Q: What does r²SCAN give for Mg6Sc6ZrTi2 (space group Fmmm)?
A: The ΔH_f is -0.03 eV per atom.

Q: What does N12-SX give for the (001) surface of antiferroelectric potassium cyanide (10.5 Å thick layer) (remark: doubtful: it includes the strain energy of another functional's geometry)?
A: The surface energy γ is 0.30 J/m^2.

Task: estimate the HISS result for the (11-20) surface of Nb4W2Mo3 (space group P-3m1) (9.0 Å film).
Answer: E_vac − E_F 4.74 eV

Q: What does HSE give for the (10-10) surface of MgLaRu (space group #189) (12.5 Å thick layer) (remark: doubtful: it includes the strain energy of another functional's geometry)?
A: The surface energy γ is 0.76 J/m^2.